Task: estimate the r²SCAN-D4/SMD//B3LYP-D4 result for the cleavage of the Si–N bond of the silicon nitride cluster model Si(OH)₃-NHSiH₃ by HF in aqueous solution (cluster-continuum, 1 added explicit waters, etchant at 1 M, addition–elimination via an adduct) (remark: this method missed its lab check; the change with temperature is unreliable; ωB97M-V's Si-N barriers are far below those from measured etch rates).
Answer: common logarithm of the transition-state theory (TST) rate per bond per second in 1 molar etchant at 80 °C 3.3

Q: What does RPBE//r²SCAN+rVV10 give for the ligand transfer Cl* + Hacac → acac* + HCl, which hands acac to a top Pd atom (originally bonded to 4 Cl) on alpha-PdCl₂(110) (1.55 nm² surface cell) (remark: not checked against measurements; the product has a lower form)?
A: The reaction energy at infinite separation of both reactants and products is 1.61 eV and the ΔE_des of the gaseous product is -0.47 eV.

Task: estimate the LAK ΔSCF on r²SCAN geometries result for an O atom (neighbours Ga at 1.80 Å (which has 5 O), Zn at 2.00 Å (5 O), In at 2.12 Å (5 O); 3.04 Å from the defect) at an O vacancy (charge +2; the missing O was bonded to 2 Ga and 1 Zn; nearest metals Ga at 1.9 Å, Zn at 2.1 Å, Ga at 2.6 Å, Ga at 3.2 Å and Zn at 3.3 Å) in amorphous multicomponent oxide with In, Ga and Zn cations in a mole ratio of 1:3:2 (remark: not checked against measurements; a learned potential made the glass; without the cell's charged background, about 0.2 eV higher per unit of positive charge).
Answer: O 1s core-level binding energy shift relative to the O average in the defect-free film -0.17 eV

Task: estimate the DFT (PBEsol) result for ZnS (space group F4̄3m) (tensile axis ∥ [100], all other σij = 0).
Answer: σ_true (tension, ε = 30%) 23.2 GPa

Q: What does r²SCAN on r²SCAN+rVV10 geometries give for a surface Hf atom (bonded to 6 O, and to Cl of the adsorbate; 1.5 Å below the adsorbate-free surface's top heavy atom; one of 2 alike) beside reacted SiMe2Cl2 (split into C2H6ClSi (on Hf and O) and Cl (on Hf)) on hydroxylated monoclinic HfO₂(1̄11) surface (2.3 terminal OH/nm², 2.3 bridging OH/nm²) (θ = 0.76 nm⁻²) (remark: other products may be lower)?
A: The ground-state q_Bader(Hf) is 2.62 e, the QTAIM charge of Hf in the presence of the core hole, including the hole's charge is 2.75 e and the full span of initial-state Hf 4f7/2 XPS shifts within the set of like atoms (highest − lowest) is 0.11 eV.

Task: estimate the HSE06 ΔSCF on r²SCAN geometries result for Si replacing Y complexed with F replacing O in cubic Y₂O₃ (charge 0, on the Y site with 6 O at 2.25 to 2.33 Å, atom: O with 1 Si at 1.71 Å and 3 Y at 2.42 to 2.52 Å, 1.7 Å from the defect) (remark: such values missed their lab check).
Answer: O 1s binding energy shift with respect to the pristine bulk 0.86 eV

Q: What does r2SCAN meta-GGA give for an ordered alloy with Si substituting for 1 of 8 P atoms in InP (space group F4̄3m) (In₈P₇Si (F4̄3m), uncharged cell, pure shear stress on (111) along [112̄], other stresses zero)?
A: The volumetric strain at a shear strain of 42% is -6.2 %.

Q: What does rev-vdW-DF2//r²SCAN+rVV10 give for the etch step H(g) → H (on the site's neighbour Si), with the surface's Si-Si parted (the first reaction of H• near the Si-Si back bond of (*Si)2(*SiH)SiH; biaxially strained by +2%) on Si(100)-(2×1):H with one H per dimer atom (1.23 nm² surface cell) (remark: not checked against measurements)?
A: The energy of the product state with respect to the non-interacting reactants is -1.13 eV.

Q: What does r²SCAN+rVV10 give for the ligand transfer F* + SiBr(CH3)3 → Br* + SiF(CH3)3, which hands Br to a top Ga atom (originally bonded to 3 F and 2 O) on F-terminated β-Ga₂O₃(010) (11.6 F/nm²) (1.37 nm² surface cell) (remark: the ligand ends on another atom; the surface is metastable, as it has a lower form)?
A: The Br-Ga distance in the product between the atoms that were meant to bond is 3.65 angstrom.

Q: What does PBE0-D3(BJ) on r²SCAN+rVV10 geometries give for the reaction Si-C + H2 → Si-H + H-C of one molecule with one Si-C bond in Si₄₆N₃₂C₂₆H₂₈ model of a-SiCN:H at 21 at% H (at one bond of length 2.03 Å chosen for a low saddle-point energy, nearest neighbours 2 N and 2 C for the attacked Si and 4 Si for the leaving C (at 112°, 121° and 131° relative to the bond)) (remark: the glass is a bond-switching model; this glass's gap and easiest reactions may be those of defects)?
A: The computed Eg (Γ point, unreacted cell without the molecule) is 4.65 eV, the computed Γ-point band gap of the supercell in the pre-reaction complex is 4.59 eV, the computed HOMO–LUMO gap of the transition-state cell at Γ is 4.71 eV and the computed cell bandgap at the Γ point after the reaction is 4.88 eV.

Task: estimate the transition-state theory on RPBE//r²SCAN+rVV10 result for the reaction SiCl3* → SiCl2* + Cl* (further dissociation; following Si2Cl6 → SiCl3* + SiCl3*; the grafted Si is bonded to one N of the surface; SiCl3 = trichlorosilyl) on clean β-Si₃N₄(0001) (1.50 nm² surface cell) (remark: not checked against measurements; the starting surface has a lower form).
Answer: log10 k (k in s⁻¹) at 100 °C 4.9, log10 k (k in s⁻¹) at 200 °C 6.5, log10 k (k in s⁻¹) at 300 °C 7.6 and log10 k (k in s⁻¹) at 400 °C 8.3

Task: estimate the r²SCAN+rVV10 result for a surface O atom (bonded to H and 2 La; 0.1 Å above the adsorbate-free surface's top heavy atom) beside reacted HCOOH (split into CHO2 (on La) and H (on O)) on hydroxylated h-La₂O₃(0001) with 10.0 OH nm⁻² (θ = 0.83 nm⁻²) (remark: one of several forms of this termination; the surface is metastable, as it has a lower form; other products may be lower).
Answer: d(O–H) 0.96 angstrom, shortest O–La bond length 2.41 angstrom and longest O–La bond 2.46 angstrom

Task: estimate the HSE06 ΔSCF on r²SCAN geometries result for Ca on Al's site next to a vacancy of N in wurtzite AlN (space group P63mc) (charge -2, atom: N with 3 Al at 1.82 to 1.84 Å and 1 Ca at 2.23 Å, 2.2 Å from the defect) (remark: such values missed their lab check).
Answer: N 1s binding energy shift with respect to the pristine bulk -1.94 eV

Q: What does r²SCAN+rVV10 give for Ba replacing Bi in rhombohedral Bi₂Se₃ (space group R3̄m)?
A: The Bader charge of the Ba atom in charge state -1 is 1.40 e.

Q: What does r²SCAN on r²SCAN+rVV10 geometries give for hafnium-doped 2H-MoSe₂ (P63/mmc) at a doping level of 6.7×10²⁰ atoms/cm³ (4.17% Mo-site substitution) (bulk layered structure, periodically repeated neutral impurities, r2SCAN+rVV10 lattice of the pure host, spin-orbit coupling not included) (remark: the same calculation in HSE06 missed its lab check; the sampled k-points may miss some valleys)?
A: The optical effective mass of the undoped host with the same number of holes in a jellium background is 1.01 m_e and the unscreened intraband plasma energy ħω_p of the undoped host cell charged with an equal number of holes in jellium is 1.36 eV.

Task: estimate the TASK on r²SCAN geometries result for F-43m 3C-SiC with V impurities filling 6.25% of the Si sites (N_V = 3.0×10²¹ cm⁻³) (periodic doping, neutral charge state, lattice vectors held at pristine r2SCAN values, -42m symmetry at the dopant, SOC off) (remark: not checked against measurements; another form is close in energy, and other methods may prefer it).
Answer: mean energy of the second-lowest majority-spin V d level in the conduction band above the valence band edge 4.33 eV, second-lowest majority-spin V d conduction-band level bottom above the VBM 3.99 eV, second-lowest majority-spin V d CB-level top, E − E_VBM 4.84 eV, occupation of the second-lowest resonant V d level in the conduction band, spin-majority channel 0.0 % and V projection of the second-lowest majority-spin V d-like band in the CB 47 %

Q: What does optB88-vdW//rev-vdW-DF2 give for the reaction SiH3Cl* → SiH2Cl* + H* on Si-terminated tetragonal WSi2(112) precovered with 9.6 Si per nm² (1.24 nm² cell) (remark: the same calculation in rev-vdW-DF2 missed its lab check on clean surfaces' barriers; the surface itself rearranges)?
A: The activation energy from the adsorbed reactant is 0.66 eV, the ETS − E(separately adsorbed products) is 1.13 eV and the apparent activation energy relative to the gas-phase reactant is 0.01 eV.

Task: estimate the r²SCAN+rVV10//rev-vdW-DF2 result for the reaction Al(N(CH3)2)3Cl* → Al(N(CH3)2)3* + Cl* on Al-terminated NiAl(100) (remark: this method puts whole depositions too far uphill).
Answer: reaction energy at infinite separation of the adsorbed species -0.17 eV

Task: estimate the optB88-vdW//rev-vdW-DF2 result for SiH₃CH₃(ads) → SiH₂CH₃(ads) + H(ads) on C54 TiSi₂(111) (Si termination, CH₃CH(CH₃)O precoverage 4.4 nm⁻²) (surface cell area 1.36 nm²) (remark: the same calculation in rev-vdW-DF2 missed its lab check on clean surfaces' barriers; the layer has a lower arrangement that the search missed; the saddle has no imaginary mode on a rigid slab; the surface itself rearranges; counts from the reactant's rearranged layer; the top may be too high, as its layer is in a higher form than the reactant's; the search may have missed a lower arrangement of the layer; a reactant or product has no intact minimum; it binds differently on the clean surface; the clean surface's value is doubtful).
Answer: transition-state energy relative to that on the clean surface, both referenced to the gas phase 1.27 eV

Q: What does DD-r²SCAN + one-dimensional multiphonon theory with HSE06 coupling give for As replacing Te in zincblende CdTe (μ_tot(q = 0) = 1 μB, μ_tot(q = -1) = 0 μB) (remark: one charge is never the lowest (negative U); from an extrapolated curve; near or past the s-wave limit, so it only shows fast capture; such values missed their lab check badly, and real capture can be far faster)?
A: The σp (direct multiphonon, 300 K, q = -1) is 6.6e-13 cm².

Task: estimate the HSE06 hybrid DFT result for interstitial O near the interface of SiO2 on the polar faces of 4H-SiC (5.0 Å into the amorphous SiO2 from interface 2, the C face, (000-1), of 4H-SiC against SiO2, bonded to 2 Si at charge 0, bonded to 2 Si at charge -2) (remark: one site in one model; its depth differs with its charge; this method missed its lab check).
Answer: isotropic hyperfine coupling constant A_iso of the 17O nucleus with the most spin density, charge state -1 -41.9 MHz

Q: What does r²SCAN+rVV10//rev-vdW-DF2 give for the reaction CH3CH2OH* → CH2CH2OH* + H* on Rh(111) precovered with 3.0 PF3 per nm² (1.01 nm² cell) (remark: not checked against measurements; the slab's lower magnetic state isn't used)?
A: The reaction energy at infinite separation of the adsorbed species is -0.11 eV.

Q: What does HSE06 band edges on the r²SCAN+rVV10 line-up give for a shorted capacitor of wurtzite AlN (0001) between Ru(0001) electrodes (8 cation planes thick, hcp Ru strained to fit the film, abrupt single-domain model, with 2/3 N added for each outermost cation at its top interface, polarized away from the top interface) (remark: this method missed its lab check)?
A: The n-type Schottky barrier with polarisation pointing away from the interface is 1.92 eV, the φBn at the interface where P points from the film into the electrode is 3.23 eV, the depth of the valence-band maximum below the electrode Fermi level (P away from the interface) is 3.78 eV and the EF − EV at the interface that the polarisation points towards is 2.47 eV.

Q: What does RPBE//rev-vdW-DF2 give for the reaction Ru(cymene)(chd)* → Ru(cyclo[C(C(CH3)2)CHCHC(CH3)CHCH])(chd)* + H* on Ru(0001) precovered with 5.0 O per nm² (1.59 nm² cell, chd: 1,3-cyclohexadiene, cymene: p-cymene) (remark: any barrier to entering the layer is left out)?
A: The apparent activation energy relative to the gas-phase reactant is 2.22 eV.

Q: What does DFT (PBEsol) give for the band of the bend of OH bonded to Si (mixed with the motion of the slab's own bonds; Si-O stretch of OH bonded to Si; the lower in wavenumber of 2 such; 2 modes per cell) at the reacting site before the step O-HfCl3* + N2H4 → O-HfCl2(NHNH2)* + HCl (earlier: HfCl4 binds at O-H and loses Cl as HCl) on α-cristobalite SiO₂(101) slab bearing 4.9 single silanols (≡Si-OH) per square nanometer of surface (cell area 1.6 nm²) (remark: not checked against measurements; less sure, as it couples to atoms that were held; rough, from few k-points)?
A: The total in-plane IR intensity per cell (both components added) is 390 km/mol.

Q: What does r²SCAN-D4//ωB97X-D3(BJ) give for the gas-phase formation of WH₄Cl₂ and SiH₃Cl from WH₃Cl₃ and SiH₄ via ligand exchange (remark: not checked against measurements)?
A: The enthalpy of activation at 298 K (singlet pathway, from separated reactants) is 62.0 kJ/mol.

Task: estimate the harmonic transition-state theory on RPBE//rev-vdW-DF2 result for the reaction NiCp2* → Ni(Cp)* + (Cp)* on Ni/Si-terminated NiSi(010) (axes b < a < c) (remark: the path may rise further; may include a sideways shift of the top layer, which this method favours; only an estimate, as no saddle converged).
Answer: log10(kf/s⁻¹) at 200 °C -3.8, log10(kf/s⁻¹) at 300 °C -1.0, log10(kf/s⁻¹) at 400 °C 1.0, log₁₀(k_−1/s⁻¹), reverse step, per site with θ = 1 for each reacting adsorbate, T = 300 °C -13.6 and log10 of the reactive sticking coefficient at 300 °C -12.4

Task: estimate the harmonic transition-state theory on optB88-vdW//rev-vdW-DF2 result for the surface reaction HCHO_ads → HCO_ads + H_ads on Ir(111) with 2.9 × 10¹⁴ cm⁻² of preadsorbed CH₂CHCH₂ (surface cell area 1.03 nm²) (remark: the same calculation in rev-vdW-DF2 missed its lab check on clean surfaces' barriers; the saddle is mainly another motion than the bond's breaking).
Answer: log10(kf/s⁻¹) at 200 °C 11.4, log10(kf/s⁻¹) at 300 °C 11.6, log10(kf/s⁻¹) at 400 °C 11.7 and log₁₀(k_−1/s⁻¹), reverse step, per site with θ = 1 for each reacting adsorbate, T = 300 °C 5.6

Q: What does HSE06 (relaxed in HSE06) give for interstitial H in amorphous In-Si-O with an In/Si atomic ratio of 14/1 (simulation cell of 152 atoms, sample ID 1) (remark: a learned potential made the glass; the activation energy is too high, to judge by measurements on In-Ga-Zn oxides)?
A: The macroscopic migration barrier, highest saddle on the easiest long-range path minus deepest-site energy, q = +1 is 1.28 eV.

Task: estimate the ωB97M-V/SMD//B3LYP-D4 result for the first transition state in the aqueous cleavage of the Si-Si bond of SiH(OSiH3)(SiH3)-SiH3 (a cluster model of silicon's native oxide) by NH2O⁻ (3 further explicit waters, etchant at 1 mol/L, associative path; at this point: Si-O forms and H transfer).
Answer: Si-Si WBO (bond to leaving group) 0.96, IAO net charge q(Si) of the central atom 0.67 e, leaving Si atom charge (IAO) 0.35 e and Wiberg index of the developing Si···O bond 0.12

Task: estimate the HSE06 on r²SCAN+rVV10 geometries result for a bilayer of ZrSSe (S-Zr-Se from the bottom) on SnSe2 in AbC BaC stacking (sites lettered from the bottom, anions in capitals, strained to a common lattice) (remark: not checked against measurements).
Answer: computed electronic band gap 1.4 eV

Task: estimate the rev-vdW-DF2//r²SCAN+rVV10 result for the etch step F(g) → F (on its neighbour Ge), with none of the surface's bonds parted, though Ge-Ge is stretched to 3.0 Å (the first reaction of F• near the Si-Ge back bond of (*Ge)2(*GeF)SiF) on Si₀.₅Ge₀.₅(100)-(2×1) slab with every dimer atom bonded to a single F (near the site: one Ge atom starts bonded to Si at 2.38, Ge at 2.44, Ge at 2.45, Ge at 2.45 Å, 1.22 nm² cell) (remark: not checked against measurements; its electronic state is in doubt; one random arrangement of the alloy).
Answer: reaction energy ΔEr from the isolated reactants to the product -3.24 eV